At the HSE06 hybrid DFT level, F7GaLi4 [F-43m] shows a computed least direct gap of 8.75 eV and a computed band gap with spin-orbit coupling of 8.75 eV.
At the r2SCAN meta-GGA level, IrRh6Ti [Fm-3m] shows a nearest neighbours (Rh–Ir) of 2.70 Å and a nearest neighbours (Ti–Rh) of 2.70 Å.
According to r2SCAN meta-GGA, Sc7Au3N2 [Cmmm] has a volume of 17.1 Å³/atom.
According to r2SCAN+rVV10, C22H12N6NiS4 [P-1] has a nearest neighbours (N–H) of 1.03 Å, a nearest neighbours (C–H) of 1.08 Å, a nearest neighbours (C–N) of 1.16 Å, a nearest neighbours (C–C) of 1.37 Å, a nearest neighbours (C–S) of 1.71 Å and a nearest neighbours (Ni–S) of 2.14 Å.
According to r2SCAN+rVV10, Fr2EuCl4 [I4/mmm] has a magnetic moment of 1.00 μB/atom.
At the HSE06 hybrid DFT level, AgPdAsO6 [P-31c] shows a sizes of the largest moments within atomic spheres (Ag) of 0.77 μB and a sizes of the largest moments within atomic spheres (O) of 0.14 μB.
At the r2SCAN meta-GGA level, BiSc7 [Fm-3m] shows a states at the Fermi level per eV per atom of its element (Sc 3d) of 1.01, a states at the Fermi level per eV per atom of its element (Bi 6s) of 0.003 and a states at the Fermi level per eV per atom of its element (Bi 6p) of 0.075.
At the r2SCAN meta-GGA level, Au4GaMgZn2 [R-3m] shows a mean Bader basin volume (Mg) of 5.4 Å³, a mean Bader basin volume (Au) of 22.1 Å³, a mean Bader basin volume (Zn) of 12.1 Å³ and a mean Bader basin volume (Ga) of 12.6 Å³.
At the r2SCAN meta-GGA level, AlCa2GaO5 [Cmc21] shows an electrons per atom (filled shells, O 2p) of 5.2 and a band centre from the valence band top (filled shells, O 2p) of -1.96 eV.
At the r2SCAN meta-GGA level, GdO8Se2Tl [P-3m1] shows an electron effective mass of 1.20 m_e.
At the r2SCAN+rVV10 level, CeK2S6Sc2 [C2/m] shows a mean Bader basin volume (K) of 21.6 Å³, a mean Bader basin volume (Ce) of 18.1 Å³, a mean Bader basin volume (Sc) of 10.2 Å³ and a mean Bader basin volume (S) of 32.6 Å³.
According to r2SCAN meta-GGA, FrSiH3 [Pnma] has a formation energy of -0.18 eV/atom.